First-principles data

[DD-RSH-CAM] RbPbCl3 (R-3c), on the lattice of RbPbBr3: theoretical E_g^dir = 4.793 eV
[DFT (LDA)] triclinic C4H12F4O2Se2Sn2 (P-1): theoretical E_g^dir = 3.897 eV